Within harmonic transition-state theory on rev-vdW-DF2, SiH₃I(a) → SiH₃(a) + I(a) on the Si-terminated (112) face of the tetragonal polymorph of WSi₂ (remark: this method missed its lab check on barriers) is found to have a log10(kf/s⁻¹) at 200 °C of 10.9, a log10(kf/s⁻¹) at 300 °C of 11.1, a log10(kf/s⁻¹) at 400 °C of 11.2, a log10 of the reverse rate coefficient in s⁻¹ per surface site at 300 °C, for unit coverages of the reacting species of -0.5 and a log10 of the reaction probability per gas-surface collision at 300 °C of -0.6.
the reaction BHOC(CF3)(CHC(CF3)(O))* → hfac* + BH* on Rh(111) (hfac: hexafluoroacetylacetonate) was studied in harmonic transition-state theory on rev-vdW-DF2 (remark: this method missed its lab check on barriers), where its log10(kf/s⁻¹) at 200 °C equals -0.9, its log10(kf/s⁻¹) at 300 °C equals 1.6, its log10(kf/s⁻¹) at 400 °C equals 3.4 and its log10 of the reverse rate coefficient in s⁻¹ per surface site at 300 °C, for unit coverages of the reacting species equals 7.2.
Within harmonic transition-state theory on r2SCAN+rVV10//rev-vdW-DF2, CH₃CH(ads) → CH₃(ads) + CH(ads) on RuAl(100) with Al termination (remark: the same calculation in rev-vdW-DF2 missed its lab check on barriers) is found to have a log10(kf/s⁻¹) at 200 °C of -1.0, a log10(kf/s⁻¹) at 300 °C of 1.5, a log10(kf/s⁻¹) at 400 °C of 3.2 and a log10 of the reverse rate coefficient in s⁻¹ per surface site at 300 °C, for unit coverages of the reacting species of 0.0.
the reaction Ni(cyclo[CCHCHCHCH])(Cp)* → Ni(Cp)* + cyclo[CCHCHCHCH]* on Ni/Si-terminated NiSi(111) was studied in harmonic transition-state theory on RPBE//rev-vdW-DF2 (remark: the saddle has no imaginary mode on a rigid slab), where its log10(kf/s⁻¹) at 200 °C equals 12.7, its log10(kf/s⁻¹) at 300 °C equals 12.6, its log10(kf/s⁻¹) at 400 °C equals 12.6 and its log10 of the reverse rate coefficient in s⁻¹ per surface site at 300 °C, for unit coverages of the reacting species equals 7.1.